With LAK on r²SCAN geometries, we obtain for an O atom (bonded to 1 Ga and 3 Zn; 2.59 Å from the defect) at an O vacancy holding one H (charge -1; as H on metal; the missing O was bonded to 1 In and 2 Zn; nearest metals Zn at 1.2 Å, In at 1.8 Å, Zn at 2.0 Å, Zn at 3.2 Å and Zn at 3.3 Å) in amorphous phase of In-Ga-Zn-O with 2:1:3 cation stoichiometry (remark: such values missed their lab check; a learned potential made the glass; it may ionize in a larger cell; metals trap two of the electrons, and in HSE06 such forms are almost never as stable as charge +1) a NQCC C_Q for ¹⁷O of -2.24 MHz. Calculations on an O atom (bonded to 2 In and 1 Ga at 1.93 to 2.08 Å) in amorphous phase of In-Ga-Zn-O with 2:3:1 cation stoichiometry (defect-free, melt-quenched sample 8) with HSE06 on r²SCAN geometries (remark: such values missed their lab check; a learned potential made the glass) yield a NQCC C_Q for ¹⁷O of -5.09 MHz. With r2SCAN meta-GGA, we obtain for an O atom (bonded to 3 Ga; 3.10 Å from the defect) at interstitial H (charge -1; as a hydroxyl; nearest metals Ga at 2.5 Å, Ga at 2.5 Å, Ga at 2.8 Å, Ga at 2.9 Å and Ga at 3.1 Å) in amorphous Ga2O3 (remark: such values missed their lab check; a learned potential made the glass; metals trap two of the electrons) a NQCC C_Q for ¹⁷O of 5.91 MHz and an EFG asymmetry parameter η of 0.71. With LAK on r²SCAN geometries, we obtain for an O atom (bonded to 1 In and 3 Ga; 3.48 Å from the defect) at an O vacancy (charge +2; the missing O was bonded to 1 In and 2 Ga; nearest metals Ga at 1.7 Å, Ga at 2.0 Å, In at 2.5 Å, Ga at 3.0 Å and Ga at 3.0 Å) in a-In-Ga-O (cation ratio In:Ga = 1:2) (remark: such values missed their lab check; a learned potential made the glass) a NQCC C_Q for ¹⁷O of 1.51 MHz. Calculations on an O atom (neighbours Ga at 1.80 Å (which has 4 O), Zn at 1.93 Å (4 O), Zn at 1.93 Å (4 O); 3.3 Å from the defect) at an O vacancy holding one H (charge -1; as H on metal; the missing O was bonded to 2 Ga and 1 Zn; nearest metals Ga at 1.9 Å, Zn at 2.1 Å, Ga at 2.6 Å, Zn at 3.0 Å and Zn at 3.1 Å) in amorphous Ga-Zn oxide (Ga:Zn = 1:1) with HSE06 on r²SCAN geometries (remark: such values missed their lab check; a learned potential made the glass; metals trap two of the electrons) yield a NQCC C_Q for ¹⁷O of -5.34 MHz and an EFG asymmetry parameter η of 0.68. Calculations on an O atom (bonded to 3 In and 1 Ga at 1.86 to 2.39 Å) in a-In-Ga-O (cation ratio In:Ga = 2:1) (defect-free, melt-quenched sample 8) with r2SCAN meta-GGA (remark: such values missed their lab check; a learned potential made the glass) yield a NQCC C_Q for ¹⁷O of 3.72 MHz and an EFG asymmetry parameter η of 0.48. With LAK on r²SCAN geometries, we obtain for an O atom (bonded to 2 Ga and 1 Zn; to 3 Ga and 1 Zn without the defect; 2.88 Å from the defect) at an O vacancy holding one H (charge -1; as H on metal; the missing O was bonded to 3 Ga; nearest metals Ga at 1.6 Å, Ga at 2.1 Å, Ga at 2.2 Å, Zn at 3.2 Å and Ga at 3.6 Å) in a-Ga-Zn-O (cation ratio Ga:Zn = 5:1) (remark: such values missed their lab check; a learned potential made the glass; metals trap two of the electrons) a NQCC C_Q for ¹⁷O of 5.22 MHz. With LAK on r²SCAN geometries, we obtain for an O atom (bonded to 2 In and 1 Ga; 3.28 Å from the defect) at an O vacancy (charge 0; the missing O was bonded to 2 In, 1 Ga and 1 Zn; nearest metals Zn at 1.7 Å, Ga at 1.7 Å, In at 2.4 Å, In at 2.4 Å and Ga at 3.3 Å) in amorphous In-Ga-Zn oxide (In:Ga:Zn = 4:1:1) (remark: such values missed their lab check; a learned potential made the glass) a NQCC C_Q for ¹⁷O of 5.32 MHz. Calculations on an O atom (bonded to 1 Ga and 3 Zn; 3.55 Å from the defect) at interstitial H (charge -1; as a hydroxyl; nearest metals Zn at 2.5 Å, Ga at 2.5 Å, Zn at 2.6 Å, Ga at 2.7 Å and Zn at 2.8 Å) in a-Ga-Zn-O (cation ratio Ga:Zn = 1:2) with r2SCAN meta-GGA (remark: such values missed their lab check; a learned potential made the glass; it may ionize in a larger cell; metals trap two of the electrons, and in HSE06 such forms are almost never as stable as charge +1) yield a NQCC C_Q for ¹⁷O of -1.78 MHz and an EFG asymmetry parameter η of 0.11. With LAK on r²SCAN geometries, we obtain for an O atom (bonded to 3 Ga; 2.37 Å from the defect) at an O vacancy holding two H (charge +2; as one H on metal and a hydroxyl; the missing O was bonded to 1 In, 1 Ga and 2 Zn; nearest metals Zn at 1.9 Å, Zn at 2.0 Å, Ga at 2.2 Å, In at 2.4 Å and Ga at 3.5 Å) in amorphous In-Ga-Zn oxide (In:Ga:Zn = 1:4:1) (remark: such values missed their lab check; a learned potential made the glass; the structure isn't a minimum in HSE06) a NQCC C_Q for ¹⁷O of 5.79 MHz. Calculations on an O atom (bonded to 4 In at 2.17 to 2.26 Å) in a-In-Zn-O (cation ratio In:Zn = 2:1) (defect-free, melt-quenched sample 4) with HSE06 on r²SCAN geometries (remark: such values missed their lab check; a learned potential made the glass; the sign means little, as η is near 1) yield a NQCC C_Q for ¹⁷O of -1.68 MHz. Calculations on an O atom (bonded to 4 In; 3.11 Å from the defect) at interstitial H (charge -1; as H on metal; nearest metals In at 1.8 Å, In at 2.6 Å, In at 2.9 Å, In at 3.0 Å and In at 3.1 Å) in amorphous phase of In-Ga-Zn-O with 10:1:1 cation stoichiometry with HSE06 on r²SCAN geometries (remark: such values missed their lab check; a learned potential made the glass; the structure isn't a minimum in HSE06; usually not the lowest form at this charge) yield a NQCC C_Q for ¹⁷O of -2.35 MHz. Calculations on an O atom (bonded to 4 Zn; 3.05 Å from the defect) at interstitial H (charge -1; as a hydroxyl; nearest metals Ga at 2.3 Å, Zn at 2.3 Å, Zn at 2.6 Å, Zn at 2.7 Å and Zn at 2.8 Å) in amorphous phase of In-Ga-Zn-O with 1:3:6 cation stoichiometry with LAK on r²SCAN geometries (remark: such values missed their lab check; a learned potential made the glass; metals trap two of the electrons, and in HSE06 such forms are almost never as stable as charge +1) yield a NQCC C_Q for ¹⁷O of -2.10 MHz. Calculations on an O atom (bonded to 3 In; 3.91 Å from the defect) at interstitial H (charge -1; as a hydroxyl; nearest metals In at 2.7 Å, In at 2.7 Å, In at 2.9 Å, In at 3.3 Å and In at 3.3 Å) in amorphous In-Zn oxide (In:Zn = 5:1) with LAK on r²SCAN geometries (remark: such values missed their lab check; a learned potential made the glass; metals trap two of the electrons, and in HSE06 such forms are almost never as stable as charge +1; includes a lasting rearrangement of the glass) yield a NQCC C_Q for ¹⁷O of 4.60 MHz. Calculations on an O atom (bonded to 1 Ga and 2 Zn; 3.64 Å from the defect) at interstitial H (charge +1; as a hydroxyl; nearest metals Zn at 2.3 Å, Zn at 2.4 Å, Zn at 2.4 Å, Ga at 2.6 Å and Zn at 3.1 Å) in a-Ga-Zn-O (cation ratio Ga:Zn = 1:5) with LAK on r²SCAN geometries (remark: such values missed their lab check; a learned potential made the glass; includes a lasting rearrangement of the glass) yield a NQCC C_Q for ¹⁷O of 4.38 MHz. Calculations on an O atom (bonded to 1 In and 3 Zn; 3.12 Å from the defect) at an O vacancy with one H 3.4 Å away (charge -1; as H on metal; the missing O was bonded to 1 Ga and 2 Zn; the metals nearest to the vacant site are Zn at 1.6 Å, Zn at 1.7 Å, Zn at 2.1 Å, Zn at 2.2 Å and Zn at 3.3 Å) in amorphous In-Ga-Zn oxide (In:Ga:Zn = 1:1:4) with HSE06 on r²SCAN geometries (remark: such values missed their lab check; a learned potential made the glass; it may ionize in a larger cell; metals trap two of the electrons, and in HSE06 such forms are almost never as stable as charge +1; includes a lasting rearrangement of the glass) yield a NQCC C_Q for ¹⁷O of -2.79 MHz. With HSE06 on r²SCAN geometries, we obtain for an O atom (bonded to 3 Ga and 1 Zn at 1.94 to 2.09 Å) in amorphous Ga-Zn oxide (Ga:Zn = 2:1) (defect-free, quenched sample 6) (remark: such values missed their lab check; a learned potential made the glass; the sign means little, as η is near 1) a NQCC C_Q for ¹⁷O of -3.00 MHz. Calculations on an O atom (bonded to 2 In and 1 Zn at 1.92 to 2.12 Å) in amorphous phase of In-Ga-Zn-O with 3:2:1 cation stoichiometry (defect-free, melt-quenched sample 3) with HSE06 on r²SCAN geometries (remark: such values missed their lab check; a learned potential made the glass) yield a NQCC C_Q for ¹⁷O of 3.59 MHz. Calculations on an O atom (bonded to 1 In and 2 Ga; 2.90 Å from the defect) at an O vacancy (charge +2; the missing O was bonded to 1 In, 1 Ga and 2 Zn; nearest metals Ga at 1.9 Å, Zn at 2.3 Å, Zn at 2.3 Å, In at 2.8 Å and Zn at 3.4 Å) in amorphous phase of In-Ga-Zn-O with 1:3:2 cation stoichiometry with LAK on r²SCAN geometries (remark: such values missed their lab check; a learned potential made the glass) yield a NQCC C_Q for ¹⁷O of 4.81 MHz. With LAK on r²SCAN geometries, we obtain for an O atom (bonded to 2 In and 2 Zn; 3.33 Å from the defect) at interstitial H (charge +1; as a hydroxyl; nearest metals Zn at 2.4 Å, Zn at 2.4 Å, Zn at 2.6 Å, Zn at 2.6 Å and In at 2.6 Å) in a-In-Zn-O (cation ratio In:Zn = 1:3) (remark: such values missed their lab check; a learned potential made the glass) a NQCC C_Q for ¹⁷O of 2.29 MHz. With r2SCAN meta-GGA, we obtain for an O atom (bonded to 2 In and 2 Zn; 3.40 Å from the defect) at interstitial H (charge -1; as a hydroxyl; nearest metals In at 2.2 Å, Zn at 2.3 Å, Zn at 2.3 Å, Zn at 2.5 Å and Zn at 2.8 Å) in a-In-Zn-O (cation ratio In:Zn = 1:1) (remark: such values missed their lab check; a learned potential made the glass; it may ionize in a larger cell; metals trap two of the electrons, and in HSE06 such forms are almost never as stable as charge +1) a NQCC C_Q for ¹⁷O of 4.30 MHz and an EFG asymmetry parameter η of 0.59. Calculations on an O atom (bonded to 1 Ga and 3 Zn; 2.94 Å from the defect) at an O vacancy (charge 0; the missing O was bonded to 1 In, 1 Ga and 2 Zn; nearest metals Zn at 1.8 Å, In at 1.9 Å, Zn at 1.9 Å, Ga at 2.5 Å and Zn at 3.4 Å) in amorphous In-Ga-Zn oxide (In:Ga:Zn = 1:1:2) with LAK on r²SCAN geometries (remark: such values missed their lab check; a learned potential made the glass; the sign means little, as η is near 1) yield a NQCC C_Q for ¹⁷O of 2.89 MHz. Calculations on an O atom (bonded to 2 In and 1 Ga; 3.39 Å from the defect) at an O vacancy holding one H (charge +1; as H on metal; the missing O was bonded to 3 In and 1 Ga; nearest metals In at 2.0 Å, In at 2.1 Å, Ga at 2.4 Å, In at 2.6 Å and In at 3.8 Å) in a-In-Ga-O (cation ratio In:Ga = 1:1) with r2SCAN meta-GGA (remark: such values missed their lab check; a learned potential made the glass) yield a NQCC C_Q for ¹⁷O of 2.99 MHz and an EFG asymmetry parameter η of 0.73. With HSE06 on r²SCAN geometries, we obtain for an O atom (bonded to 3 Ga; 3.88 Å from the defect) at interstitial H (charge -1; as a hydroxyl; nearest metals Ga at 2.4 Å, In at 2.6 Å, Ga at 2.7 Å, Ga at 2.9 Å and Ga at 2.9 Å) in a-In-Ga-O (cation ratio In:Ga = 1:5) (remark: such values missed their lab check; a learned potential made the glass; metals trap two of the electrons, and in HSE06 such forms are almost never as stable as charge +1) a NQCC C_Q for ¹⁷O of 6.49 MHz.